Hf₂C (Fd3̄m) / DFT-r2SCAN / volume-normalized absorption cross section of a small nanosphere in water (400–700 nm): 22 μm²/μm³ / volume-normalized absorption cross section of a small nanosphere in water (700–1350 nm): 5.5 μm²/μm³